DFT results

| crystal | space group | system | theory | remark | result |
|---|---|---|---|---|---|
| reaction Co(iPr-dad)2* → Co(CH3CH(CH3)NCHCNCH(CH3)CH3)(iPr-dad)* + H* on Si-terminated CoSi2(111) precovered with 4.0 CH3 per nm² | - | 1.49 nm² cell, iPr-dad: 1,4-diisopropyl-1,4-diazabutadiene | RPBE//rev-vdW-DF2 | the layer rearranges into a higher form than its reference, and a lower one may exist; any barrier to entering the layer is left out | energy of the transition state relative to the gas-phase reactant 2.11 eV |
| GaAs | F-43m | N on As's site at the As core of the 90° Shockley partial, Burgers vector 1/6⟨112⟩, line along ⟨110⟩, glide plane (111), core structure: glide set, with the double-period reconstruction, one defect per 16.0 Å of line | HSE06 on r²SCAN geometries | the same calculation in r2SCAN missed its lab check in Si | binding energy to the dislocation (positive if they attract, charge 0) 0.92 eV |
| low-density amorphous InGaZnO₄ (mass density 5.24 g/cm³) containing an H_i defect | - | model 8 (168 atoms/cell) | HSE06 (relaxed in HSE06) | a learned potential made the glass; the activation energy is too high, to judge by measurements | long-range migration barrier from the deepest site (charge +1) 1.39 eV |
| transfer of one hydrogen atom from H₂O* to the surface, leaving OH*, on Mo(321) initially covered with 2.4 Cp rings/nm² | - | 1.67 nm² surface supercell | harmonic transition-state theory on rev-vdW-DF2 | this method missed its lab check on clean surfaces' barriers; the layer rearranges into a lower form than its reference; the layer has a lower arrangement that the search missed | log10 of the backward rate constant in s⁻¹ (300 °C, per site at unit coverages) -3.9 |
| clean m-HfO₂(001) | - | surface O atom (bonded to 4 Hf; 2.8 Å below the adsorbate-free surface's top heavy atom) beside intact adsorbed CHF3, adsorbed at a surface density of 0.95 × 10¹⁴ per cm² | r²SCAN+rVV10 | the surface is metastable, as it has a lower form; a bond of the surface opens | shortest bond length O-Hf 2.03 Å; longest bond length O-Hf 2.41 Å |
| near-interface Ge dangling-bond defect backed by one Ge and two Si at SiO₂ on relaxed Si₀.₂₅Ge₀.₇₅(001) | - | 0.9 Å into the Si0.25Ge0.75 from interface 1, total charge 0, reaction: Ge• + H2O → Ge-OH + H | HISS + transition-state theory with a kT/h prefactor | one path at one site in one model; the released atom ends up bonded, not free; the products have a lower arrangement; not checked against measurements | log10 of the zero-point-corrected reverse rate per second (at 125 °C) 7.0; log10 of the zero-point-corrected reverse rate per second (at 400 °C) 9.6 |
| amorphous In-Ga-Zn oxide (In:Ga:Zn = 4:1:1) | - | Zn atom (bonded to 4 O; 3.98 Å from the defect) at an O vacancy with one H 2.9 Å away (charge -1; as H on metal; the missing O was bonded to 3 In and 1 Zn; the metals nearest to the vacant site are In at 1.9 Å, In at 2.1 Å, Zn at 2.2 Å, In at 2.2 Å and In at 3.6 Å) | DFT-r2SCAN | not checked against measurements; a learned potential made the glass; it may ionize in a larger cell; metals trap two of the electrons, and in HSE06 such forms are almost never as stable as charge +1; without the cell's charged background, about 0.2 eV higher per unit of positive charge; with the core hole its sign may differ | initial-state Zn 1s binding-energy shift (relative to its element's mean in the defect-free film) -0.10 eV; initial-state Zn 1s binding-energy shift (relative to the same atom without the defect) -0.04 eV |
| Cl-doped anatase TiO₂ (I41/amd) with 0.781% of the O sites substituted (4.6×10²⁰ cm⁻³) | - | neutral dopant array, unrelaxed cell (undoped r2SCAN lattice), site symmetry m, SOC off | TASK on r²SCAN geometries | the same calculation in HSE06 missed its lab check; another form is close in energy, and other methods may prefer it | optical effective mass (undoped host with as many electrons in rigid bands) 0.811 m_e; unscreened plasma energy (undoped host with as many electrons in rigid bands) 0.881 eV |